Relaxed structures from a DFT study of these cases:
- an O vacancy with added N near the interface of monoclinic HfO2(001) on amorphous SiO2
- an O vacancy near the interface of monoclinic HfO2(001) on amorphous SiO2

They can include metastable forms and reference structures, such as a clean host or a free molecule. Learned potentials proposed many of the starting structures, and made any amorphous part.

A periodic cell (Hf50NO177Si39, charge +1), relaxed in r2SCAN:
267
Lattice="11.4649 0 0 0.1224 11.5557 0 0 0 26.6217" pbc="T T T"
O 0.531 4.079 0.038
O 10.474 1.84 0.087
O 2.878 8.642 0.079
O 7.926 8.845 0.107
O 3.433 11.313 0.089
O 1.19 6.721 0.215
O 6.1 4.158 0.288
O 2.76 2.288 0.497
O 9.637 5.281 0.547
O 0.578 9.296 0.505
O 7.441 0.255 0.605
Hf 5.669 11.404 0.645
O 5.467 7.004 0.728
Hf 3.555 6.775 0.896
Hf 9.978 9.018 0.959
Hf 0.759 2.234 1.207
Hf 7.715 4.504 1.215
Hf 9.105 0.801 1.387
Hf 4.683 3.187 1.364
Hf 2.386 10.092 1.543
Hf 0.116 5.581 1.576
O 3.573 4.909 1.741
Hf 6.803 8.006 1.668
O 1.166 0.312 1.769
O 8.273 2.701 1.793
O 5.812 9.736 1.872
O 10.612 7.357 1.996
O 5.441 1.452 2.351
O 10.103 10.7 2.388
O 0.884 3.771 2.536
O 7.723 6.173 2.452
O 3.259 8.345 2.561
O 10.786 1.754 2.73
O 8.591 8.681 2.709
O 6.263 4.035 2.811
O 3.814 10.964 2.793
O 1.623 6.268 2.855
O 3.508 2.856 3.219
O 10.306 5.125 3.239
O 8.114 0.571 3.274
O 1.219 9.738 3.274
O 5.861 7.588 3.488
Hf 0.184 0.004 3.638
Hf 7.108 2.303 3.666
Hf 2.591 4.624 3.689
Hf 9.465 6.976 3.691
Hf 4.8 9.352 3.74
Hf 3.94 1.059 4.016
Hf 10.825 3.361 4.141
Hf 1.741 7.935 4.124
Hf 8.633 10.313 4.079
Hf 6.285 5.696 4.156
O 1.901 0.801 4.405
O 6.618 10.047 4.448
O 8.818 3.049 4.501
O 4.287 5.401 4.476
O 11.191 7.577 4.561
O 5.83 1.323 5.029
O 10.512 10.556 5.04
O 1.274 3.644 5.099
O 8.185 5.938 5.11
O 3.615 8.254 5.163
O 11.111 1.478 5.333
O 6.56 3.791 5.384
O 2.031 6.083 5.439
O 8.901 8.398 5.35
O 4.335 10.727 5.357
O 3.558 2.053 5.903
O 1.331 8.972 5.942
O 8.245 11.309 5.926
O 10.464 4.388 5.967
O 5.92 6.597 6.053
Hf 1.556 1.75 6.271
Hf 8.441 4.074 6.332
Hf 10.805 8.646 6.315
Hf 6.243 10.975 6.287
Hf 3.897 6.362 6.377
Hf 9.861 0.446 6.694
Hf 5.28 2.756 6.705
Hf 3.074 9.659 6.743
Hf 0.739 5.067 6.776
Hf 7.66 7.364 6.766
O 2.087 11.448 7.035
O 8.928 2.263 7.139
O 4.319 4.536 7.145
O 6.666 9.134 7.099
O 11.275 6.865 7.22
O 10.84 10.308 7.638
O 6.176 1.063 7.661
O 1.612 3.367 7.713
O 8.533 5.67 7.769
O 3.962 7.96 7.776
O 4.741 10.534 7.94
O 0.057 1.322 7.95
O 6.966 3.649 8.002
O 9.311 8.229 7.981
O 2.403 5.921 8.077
O 8.792 0.128 8.525
O 4.24 2.437 8.543
O 1.992 9.318 8.564
O 11.112 4.722 8.652
O 6.624 7.049 8.694
Hf 7.869 1.908 8.909
Hf 5.614 8.817 8.939
Hf 1.05 11.136 8.857
Hf 3.272 4.197 8.974
Hf 10.189 6.537 9.006
Hf 4.67 0.605 9.286
Hf 9.332 9.868 9.312
Hf 0.116 2.901 9.374
Hf 7.03 5.217 9.428
Hf 2.441 7.546 9.456
O 2.666 0.278 9.653
O 7.348 9.558 9.72
O 9.591 2.493 9.898
O 5.019 4.911 9.877
O 0.458 7.129 9.922
O 11.222 10.123 10.193
O 6.556 0.853 10.263
O 1.978 3.167 10.304
O 8.898 5.471 10.428
O 4.373 7.732 10.418
O 0.419 1.001 10.528
O 5.094 10.22 10.525
O 7.287 3.329 10.554
O 9.58 8.002 10.609
O 2.734 5.603 10.709
O 4.279 1.625 11.083
O 8.936 10.959 11.137
O 2.061 8.698 11.223
O 11.23 3.83 11.366
Hf 2.277 1.202 11.521
O 6.641 6.125 11.534
Hf 9.174 3.678 11.634
Hf 11.495 8.398 11.626
Hf 7.033 10.456 11.598
Hf 4.65 5.915 11.662
Hf 10.579 0.068 11.826
Hf 6.094 2.207 11.803
Hf 3.833 9.429 11.932
Hf 1.518 4.574 12.049
Hf 8.442 7.066 12.131
O 2.963 11.095 12.297
O 7.479 8.726 12.398
O 4.953 3.839 12.527
O 11.015 9.955 12.711
O 9.612 1.698 12.817
O 1.252 6.78 12.79
O 7.183 0.692 12.878
O 2.47 2.886 12.87
O 9.377 5.079 13.031
O 10.355 7.343 12.959
O 3.89 7.663 13.042
O 0.695 0.695 13.133
O 7.594 3.11 13.067
O 5.437 10.486 13.077
O 3.253 5.36 13.327
O 4.732 1.561 13.603
Si 3.94 3.062 13.57
N 0.574 5.632 13.629
Si 8.216 1.728 13.663
Si 2.673 6.812 13.744
Si 10.287 6.005 14.062
Si 5.023 0.022 14.244
O 1.587 9.813 14.288
Si 0.844 11.304 14.444
O 8.713 6.845 14.544
O 3.783 3.408 15.096
O 3.927 10.969 15.067
O 10.811 11.069 15.068
O 2.315 7.425 15.185
O 8.183 1.682 15.279
O 6.136 0.226 15.38
O 10.476 5.286 15.566
Si 1.605 8.831 15.598
O 1.562 0.449 15.668
O 8.983 9.203 15.747
Si 8.495 7.656 15.935
O 11.517 8.669 16.002
Si 10.404 9.874 16.092
Si 6.873 1.37 16.24
Si 2.919 11.155 16.304
O 5.964 2.714 16.411
O 6.965 7.676 16.426
Si 4.572 3.559 16.49
O 4.755 5.152 16.655
O 2.425 9.655 16.735
Si 10.457 5.777 17.121
O 9.326 6.943 17.139
O 3.493 0.377 17.517
O 0.424 6.425 17.506
O 3.552 3.016 17.608
O 4.722 7.677 17.606
O 10.406 10.497 17.56
O 7.21 0.771 17.696
Si 6.24 8.252 17.756
O 6.481 9.841 17.785
Si 4.352 6.117 17.898
O 10.18 4.668 18.308
O 2.817 5.979 18.295
Si 3.137 1.687 18.416
Si 7.093 11.042 18.689
O 1.567 1.636 18.755
Si 1.358 6.369 18.82
O 5.262 5.56 19.108
Si 10.143 10.649 19.138
O 6.786 7.686 19.188
O 8.533 10.703 19.364
O 10.776 0.427 19.627
O 1.406 7.787 19.57
O 4.058 1.68 19.722
Si 10.852 4.41 19.798
O 0.766 5.26 19.833
O 5.976 11.287 19.83
O 10.813 9.407 19.931
Si 0.488 1.475 19.962
Si 6.293 6.388 20.024
O 11.198 2.878 20.111
O 7.543 5.453 20.363
Si 0.802 8.946 20.491
O 1.888 10.162 20.478
Si 4.916 0.724 20.694
O 9.915 4.857 21.043
O 1.315 1.021 21.299
O 5.494 6.744 21.401
O 5.98 1.646 21.48
Si 8.43 4.994 21.63
Si 2.3 11.229 21.644
O 3.912 11.508 21.605
O 5.273 4.126 21.926
O 0.62 8.473 22.035
O 7.811 3.576 22.194
Si 6.311 2.953 22.355
Si 5.061 5.632 22.499
O 8.355 6.167 22.771
O 3.565 5.768 23.036
O 1.798 10.573 23.064
Si 0.79 9.313 23.407
O 6.008 5.776 23.807
O 6.048 2.438 23.881
O 10.818 9.814 23.934
Si 7.381 6.563 24.022
O 10.11 0.692 24.314
O 1.686 4.72 24.338
O 7.084 8.125 24.274
O 11.251 2.972 24.398
Si 3.217 5.166 24.509
O 8.296 10.359 24.467
O 3.51 1.403 24.571
O 1.333 8.356 24.591
O 10.668 5.472 24.76
Si 9.818 10.744 24.779
Si 4.789 2.408 24.872
O 4.112 3.864 24.899
Si 0.323 4.355 25.049
Si 11.078 1.601 25.187
Si 7.269 9.395 25.279
O 8.096 5.992 25.375
O 1.106 1.046 25.665
O 3.471 6.221 25.655
O 5.943 10.199 25.688
Si 9.659 6.189 25.792
Si 2.74 1.076 25.963
O 10.117 7.702 26.003
Si 1.377 8.202 26.19
O 5.195 1.818 26.351
O 9.971 10.755 26.401

A periodic cell (Hf50NO177Si39, charge +1), relaxed in r2SCAN:
267
Lattice="11.4649 0 0 0.1224 11.5557 0 0 0 26.6217" pbc="T T T"
O 0.538 4.07 0.044
O 10.491 1.83 0.102
O 2.885 8.632 0.085
O 7.938 8.829 0.115
O 3.445 11.31 0.087
O 1.183 6.722 0.203
O 6.147 4.152 0.304
O 2.783 2.283 0.511
O 9.638 5.282 0.523
O 0.588 9.296 0.502
O 7.445 0.24 0.629
O 5.471 6.995 0.741
Hf 5.672 11.387 0.682
Hf 3.561 6.765 0.92
Hf 9.999 8.998 0.969
Hf 0.782 2.215 1.211
Hf 7.759 4.474 1.237
Hf 9.124 0.766 1.394
Hf 4.72 3.179 1.378
Hf 2.403 10.08 1.541
Hf 0.133 5.566 1.571
O 3.605 4.891 1.749
Hf 6.827 7.974 1.674
O 1.186 0.292 1.773
O 8.302 2.668 1.812
O 5.852 9.708 1.894
O 10.635 7.338 2.009
O 5.468 1.432 2.368
O 10.129 10.67 2.405
O 0.909 3.754 2.535
O 7.747 6.144 2.467
O 3.285 8.327 2.566
O 10.812 1.727 2.737
O 8.615 8.646 2.727
O 6.291 4.004 2.824
O 1.655 6.245 2.841
O 3.854 10.942 2.777
O 3.536 2.832 3.227
O 10.318 5.088 3.225
O 8.138 0.533 3.287
O 1.238 9.707 3.265
O 5.884 7.553 3.497
Hf 0.326 11.53 3.644
Hf 7.14 2.269 3.674
Hf 2.615 4.596 3.692
Hf 9.493 6.941 3.705
Hf 4.829 9.32 3.742
Hf 3.973 1.03 4.015
Hf 10.859 3.33 4.14
Hf 1.767 7.909 4.121
Hf 8.664 10.277 4.091
Hf 6.313 5.664 4.167
O 1.935 0.755 4.402
O 8.855 3.009 4.51
O 4.316 5.369 4.483
O 6.651 9.997 4.461
O 11.224 7.512 4.583
O 5.865 1.278 5.037
O 1.303 3.607 5.091
O 8.216 5.897 5.124
O 10.541 10.517 5.052
O 3.644 8.209 5.168
O 11.143 1.435 5.336
O 6.596 3.743 5.384
O 2.061 6.048 5.446
O 8.945 8.353 5.381
O 4.366 10.687 5.356
O 3.594 2.009 5.899
O 1.355 8.959 5.907
O 8.27 11.267 5.933
O 10.496 4.362 5.966
O 5.954 6.551 6.071
Hf 1.591 1.694 6.263
Hf 8.479 4.021 6.335
Hf 10.849 8.587 6.342
Hf 6.275 10.918 6.293
Hf 3.929 6.319 6.382
Hf 9.894 0.38 6.702
Hf 5.327 2.692 6.694
Hf 3.099 9.612 6.737
Hf 0.768 5.029 6.786
Hf 7.704 7.313 6.787
O 8.976 2.209 7.146
O 4.352 4.473 7.128
O 6.7 9.08 7.108
O 2.139 11.409 7.051
O 11.342 6.838 7.278
O 6.21 1.001 7.668
O 1.64 3.31 7.686
O 10.864 10.242 7.657
O 8.578 5.615 7.785
O 3.992 7.918 7.793
O 0.088 1.236 7.941
O 7.01 3.587 7.986
O 9.343 8.16 8.034
O 4.772 10.478 7.957
O 2.452 5.854 8.095
O 8.819 0.056 8.528
O 4.273 2.365 8.532
O 1.949 9.228 8.479
O 11.162 4.669 8.654
O 6.669 7.003 8.708
Hf 7.9 1.831 8.9
Hf 3.332 4.133 8.937
Hf 5.664 8.773 8.948
Hf 1.067 11.057 8.866
Hf 10.252 6.499 9.091
Hf 4.684 0.545 9.294
Hf 0.129 2.816 9.328
Hf 7.14 5.161 9.402
Hf 2.461 7.53 9.45
Hf 9.357 9.793 9.365
O 2.703 0.161 9.677
O 7.353 9.57 9.716
O 5.088 4.846 9.833
O 9.615 2.393 9.893
O 0.526 7.06 10.009
O 2.042 3.022 10.218
O 11.245 10.082 10.232
O 6.549 0.83 10.285
O 8.996 5.348 10.419
O 4.451 7.662 10.44
O 0.45 0.92 10.53
O 7.314 3.277 10.533
O 5.087 10.155 10.579
O 9.628 7.947 10.698
O 2.811 5.532 10.795
O 2.176 8.798 11.044
O 4.285 1.582 11.108
O 8.929 10.946 11.149
O 11.277 3.694 11.27
Hf 2.299 1.047 11.537
O 6.753 6.047 11.489
Hf 9.226 3.615 11.612
Hf 4.783 5.911 11.563
Hf 7.015 10.478 11.608
Hf 11.55 8.385 11.717
Hf 10.57 0.032 11.85
Hf 6.086 2.225 11.785
Hf 1.622 4.285 11.882
Hf 3.869 9.303 11.98
Hf 8.392 7.067 12.347
O 7.416 8.731 12.334
O 3.007 10.979 12.35
O 4.788 3.946 12.599
O 9.58 1.674 12.829
O 10.938 9.924 12.762
O 7.153 0.718 12.877
O 2.507 2.719 12.895
O 7.555 3.133 13.043
O 0.686 0.698 13.137
O 9.58 4.839 13.139
O 10.383 7.154 13.093
O 3.934 7.257 13.077
O 1.347 7.713 13.095
O 5.447 10.446 13.163
N 0.71 5.096 13.44
O 4.801 1.565 13.644
Si 3.937 2.973 13.624
Si 8.183 1.761 13.669
O 2.125 5.394 13.842
Si 10.672 5.746 13.926
Si 2.505 7.034 13.884
Si 5.049 0.007 14.305
O 8.085 6.911 14.329
O 1.596 10.017 14.435
Si 0.819 11.456 14.546
O 3.764 3.487 15.096
O 3.905 11.089 15.138
O 10.781 11.172 15.136
O 8.142 1.755 15.286
O 6.162 0.24 15.434
O 2.485 7.665 15.381
O 8.991 9.145 15.435
O 10.608 5.538 15.524
O 1.551 0.679 15.714
Si 8.253 7.704 15.718
Si 1.617 9.008 15.714
O 11.521 8.768 16.037
Si 10.313 9.867 16.01
Si 6.847 1.438 16.27
O 5.922 2.783 16.407
O 6.806 7.915 16.381
Si 2.888 11.347 16.361
Si 4.559 3.679 16.494
O 4.735 5.279 16.631
O 9.073 6.948 16.924
O 2.346 9.894 16.876
Si 10.334 5.956 17.074
O 3.517 0.58 17.536
O 10.044 10.379 17.502
O 3.543 3.198 17.642
O 0.197 6.694 17.615
O 4.621 7.804 17.642
O 7.176 0.877 17.744
Si 6.148 8.374 17.773
Si 4.235 6.238 17.86
O 6.42 9.953 17.868
O 2.667 6.085 18.128
O 10.08 4.767 18.188
Si 3.122 1.868 18.445
O 1.545 1.792 18.736
Si 1.257 6.449 18.802
Si 7.035 11.158 18.754
O 5.068 5.668 19.124
Si 10.04 10.66 19.082
O 6.714 7.718 19.161
O 10.786 0.426 19.393
O 8.462 10.827 19.468
Si 10.751 4.449 19.671
O 0.705 5.234 19.718
O 1.389 7.792 19.666
O 4.009 1.855 19.774
Si 0.397 1.531 19.856
O 10.76 9.442 19.882
O 5.879 11.409 19.852
O 11.019 2.893 19.967
Si 6.181 6.437 20
O 7.412 5.457 20.304
Si 0.735 8.994 20.495
O 1.813 10.213 20.471
Si 4.824 0.838 20.724
O 9.83 4.929 20.916
O 1.161 1.073 21.233
O 5.448 6.8 21.412
O 5.912 1.693 21.546
Si 8.36 5.041 21.545
O 3.665 0.069 21.591
Si 2.182 11.311 21.618
O 5.25 4.174 21.955
O 0.535 8.543 22.043
O 7.791 3.62 22.154
Si 6.295 3.008 22.381
Si 5.04 5.685 22.515
O 8.312 6.22 22.683
O 1.697 10.661 23.049
O 3.55 5.798 23.07
Si 0.746 9.362 23.418
O 6.003 5.832 23.81
O 6.089 2.502 23.919
Si 7.393 6.603 23.979
O 10.772 9.804 23.987
O 10.115 0.696 24.335
O 7.108 8.161 24.259
O 11.242 2.974 24.405
O 1.712 4.677 24.351
Si 3.227 5.166 24.534
O 8.267 10.411 24.513
O 3.546 1.423 24.583
O 1.347 8.408 24.582
O 10.708 5.488 24.752
Si 9.795 10.764 24.816
Si 4.823 2.428 24.9
O 4.141 3.882 24.939
Si 0.337 4.349 25.053
Si 11.09 1.605 25.199
O 8.135 6.01 25.301
Si 7.266 9.402 25.3
O 1.127 1.063 25.669
O 3.459 6.226 25.677
O 5.929 10.179 25.727
Si 9.678 6.195 25.769
Si 2.765 1.083 25.966
O 10.136 7.704 26.009
Si 1.386 8.204 26.179
O 5.221 1.817 26.373
O 9.964 10.763 26.438

A periodic cell (Hf50NO177Si39, charge +2, net moment 1 μB), relaxed in r2SCAN:
267
Lattice="11.4649 0 0 0.1224 11.5557 0 0 0 26.6217" pbc="T T T"
O 0.533 4.093 0.027
O 10.458 1.874 0.086
O 2.875 8.646 0.08
O 7.925 8.86 0.112
O 3.41 11.315 0.075
O 1.186 6.729 0.209
O 6.087 4.155 0.274
O 2.747 2.29 0.487
O 0.572 9.309 0.495
O 7.421 0.275 0.604
O 9.642 5.287 0.557
Hf 5.654 11.409 0.636
O 5.476 7 0.724
Hf 3.561 6.78 0.879
Hf 9.977 9.026 0.957
Hf 0.75 2.244 1.193
Hf 7.703 4.515 1.195
Hf 4.67 3.19 1.345
Hf 9.096 0.806 1.374
Hf 2.379 10.101 1.53
Hf 0.116 5.588 1.565
O 3.566 4.916 1.733
Hf 6.806 8.009 1.662
O 1.155 0.318 1.763
O 8.263 2.714 1.786
O 5.812 9.736 1.869
O 10.616 7.369 1.998
O 5.436 1.464 2.347
O 10.099 10.707 2.396
O 0.882 3.778 2.527
O 7.727 6.175 2.454
O 3.259 8.353 2.557
O 10.779 1.761 2.722
O 8.591 8.683 2.709
O 6.258 4.049 2.798
O 1.622 6.275 2.848
O 3.817 10.974 2.773
O 3.5 2.86 3.208
O 10.309 5.131 3.238
O 8.106 0.575 3.265
O 1.214 9.742 3.264
O 5.861 7.59 3.483
Hf 0.178 0.008 3.621
Hf 7.105 2.311 3.641
Hf 2.594 4.631 3.669
Hf 9.47 6.978 3.683
Hf 4.799 9.355 3.72
Hf 3.944 1.065 3.994
Hf 10.826 3.365 4.122
Hf 6.291 5.701 4.144
Hf 1.742 7.941 4.106
Hf 8.634 10.319 4.065
O 1.903 0.798 4.395
O 6.62 10.042 4.444
O 8.819 3.052 4.494
O 4.293 5.406 4.467
O 11.194 7.574 4.563
O 5.831 1.325 5.02
O 10.513 10.553 5.04
O 1.274 3.645 5.091
O 8.191 5.937 5.121
O 3.616 8.254 5.154
O 11.111 1.475 5.322
O 4.336 10.729 5.34
O 6.562 3.794 5.367
O 2.033 6.085 5.424
O 8.904 8.398 5.356
O 3.559 2.062 5.887
O 1.333 8.981 5.927
O 8.245 11.319 5.912
O 10.466 4.393 5.954
O 5.929 6.607 6.051
Hf 1.562 1.739 6.242
Hf 8.447 4.071 6.309
Hf 3.902 6.374 6.35
Hf 10.812 8.648 6.302
Hf 6.246 10.975 6.262
Hf 9.866 0.436 6.673
Hf 5.281 2.761 6.673
Hf 0.75 5.06 6.745
Hf 3.077 9.665 6.719
Hf 7.67 7.364 6.763
O 2.099 11.453 7.032
O 8.93 2.256 7.126
O 4.329 4.545 7.13
O 6.687 9.138 7.103
O 11.288 6.862 7.22
O 6.179 1.071 7.648
O 10.841 10.306 7.638
O 1.625 3.36 7.709
O 8.548 5.659 7.8
O 3.971 7.969 7.766
O 0.06 1.306 7.934
O 4.751 10.54 7.926
O 6.967 3.656 7.977
O 9.325 8.217 7.994
O 2.411 5.927 8.054
O 8.771 0.106 8.505
O 4.244 2.443 8.525
O 1.987 9.317 8.532
O 11.102 4.699 8.607
O 6.64 7.045 8.702
Hf 7.84 1.883 8.854
Hf 3.299 4.214 8.94
Hf 5.629 8.823 8.921
Hf 1.05 11.126 8.85
Hf 10.216 6.516 8.977
Hf 4.658 0.613 9.263
Hf 0.154 2.886 9.319
Hf 9.35 9.868 9.306
Hf 7.051 5.206 9.413
Hf 2.465 7.563 9.42
O 2.665 0.287 9.65
O 7.363 9.527 9.752
O 9.596 2.453 9.856
O 5.051 4.907 9.87
O 0.478 7.1 9.913
O 11.232 10.114 10.192
O 6.54 0.848 10.256
O 1.992 3.201 10.308
O 4.384 7.737 10.392
O 0.418 0.999 10.542
O 7.296 3.303 10.506
O 8.916 5.431 10.531
O 5.094 10.23 10.505
O 9.608 7.98 10.62
O 2.768 5.609 10.671
O 4.281 1.65 11.068
O 8.939 10.965 11.127
O 11.231 3.872 11.211
O 2.072 8.761 11.16
Hf 2.28 1.186 11.521
Hf 9.226 3.566 11.504
O 6.643 6.179 11.532
Hf 4.644 5.919 11.645
Hf 7.015 10.536 11.565
Hf 0.11 8.233 11.678
Hf 6.078 2.248 11.785
Hf 10.735 11.495 11.831
Hf 3.842 9.428 11.906
Hf 1.521 4.558 11.966
Hf 8.375 7.199 12.033
O 2.986 11.099 12.299
O 7.5 8.825 12.446
O 4.951 3.88 12.538
O 9.623 1.627 12.747
O 1.297 6.81 12.7
O 10.96 9.77 12.695
O 7.163 0.776 12.845
O 2.459 2.884 12.848
O 7.7 3.19 13.006
O 10.21 7.023 13.015
O 3.928 7.622 12.989
O 0.683 0.605 13.141
O 5.439 10.522 13.058
O 3.122 5.317 13.319
O 10.001 4.424 13.413
N 11.362 4.848 13.528
O 4.724 1.595 13.591
Si 8.253 1.769 13.618
Si 3.921 3.091 13.57
Si 2.632 6.836 13.635
Si 5.012 0.051 14.232
Si 10.152 5.923 14.312
O 1.596 9.772 14.274
Si 0.833 11.245 14.469
O 8.593 6.503 14.7
O 10.779 10.966 15.02
O 3.79 3.439 15.095
O 2.307 7.37 15.123
O 3.91 11.017 15.06
O 8.188 1.711 15.233
O 6.15 0.233 15.346
Si 1.625 8.774 15.576
O 9.009 8.991 15.586
O 1.51 0.381 15.715
O 10.689 5.542 15.805
Si 8.418 7.529 15.998
O 11.535 8.592 15.968
Si 10.373 9.748 16.021
Si 6.894 1.366 16.216
Si 2.911 11.12 16.317
O 5.979 2.707 16.395
O 6.889 7.645 16.434
Si 4.586 3.553 16.494
O 4.768 5.141 16.699
O 2.457 9.593 16.705
O 9.217 6.958 17.293
Si 10.472 5.934 17.377
O 3.465 0.333 17.544
O 10.28 10.372 17.482
O 3.564 2.978 17.586
O 7.248 0.74 17.659
O 4.689 7.661 17.673
O 0.357 6.662 17.846
Si 6.209 8.239 17.794
O 6.499 9.82 17.791
Si 4.345 6.089 17.951
O 2.799 5.922 18.32
Si 3.142 1.67 18.421
O 10.209 4.727 18.442
Si 7.126 11.029 18.686
O 1.574 1.669 18.761
Si 1.423 6.357 19.021
Si 10.167 10.573 19.078
O 5.272 5.542 19.153
O 6.795 7.667 19.201
O 8.564 10.675 19.368
O 10.837 0.349 19.521
O 4.079 1.673 19.713
O 1.608 7.711 19.847
O 10.909 9.328 19.812
O 6.006 11.295 19.819
Si 0.485 1.44 19.945
Si 10.886 4.379 19.913
O 0.837 5.171 19.952
O 11.141 2.813 20.127
Si 6.321 6.372 20.054
O 7.591 5.456 20.39
Si 0.852 8.944 20.538
O 1.917 10.17 20.506
Si 4.941 0.726 20.691
O 9.955 4.838 21.153
O 1.304 1.011 21.294
O 5.532 6.742 21.43
O 6.006 1.651 21.471
O 3.932 11.528 21.612
Si 8.447 4.989 21.682
Si 2.321 11.245 21.664
O 5.285 4.126 21.93
O 0.538 8.56 22.078
O 7.818 3.573 22.228
Si 6.317 2.95 22.364
Si 5.07 5.628 22.513
O 8.349 6.164 22.817
O 3.566 5.769 23.026
O 1.821 10.605 23.091
Si 0.789 9.369 23.447
O 5.997 5.763 23.838
O 6.03 2.428 23.881
O 10.84 9.877 24.015
Si 7.364 6.558 24.056
O 10.054 0.738 24.332
O 1.671 4.755 24.323
O 7.071 8.122 24.293
O 11.249 2.992 24.384
Si 3.208 5.173 24.497
O 8.287 10.363 24.476
O 3.487 1.404 24.559
O 1.339 8.371 24.592
O 10.648 5.483 24.76
Si 9.792 10.787 24.808
Si 4.766 2.406 24.862
O 4.087 3.861 24.894
Si 0.315 4.375 25.039
Si 11.055 1.632 25.184
Si 7.26 9.398 25.283
O 8.076 5.994 25.419
O 3.472 6.226 25.645
O 1.079 1.06 25.663
O 5.93 10.2 25.691
Si 9.65 6.196 25.802
Si 2.716 1.079 25.95
O 10.106 7.71 26.009
Si 1.375 8.21 26.187
O 5.172 1.816 26.343
O 9.942 10.796 26.433
